In the lab, unstrained HfO2 (phase not stated) shows a smallest direct gap of 5.9 eV. At the GW (G0W0@LDA) level, HfO2 (space group P42/nmc) (+3% biaxial strain in the (110) plane, other dimensions held) shows a calculated direct band gap of 6.450 eV.
According to AM05, VCoSi (space group F$\bar{4}$3m) (+3% uniaxial strain parallel to [001]) has a calculated direct band gap of 0.850 eV.
At the PBE level, ZrHfO$_{4}$ (space group P$\bar{4}$m2) (+2% (001) biaxial strain, out-of-plane dimension fixed) shows a calculated direct band gap of 4.070 eV.
At the r2SCAN level, YSc$_{4}$AlN$_{6}$ (space group Cm) shows a calculated direct band gap of 0.830 eV.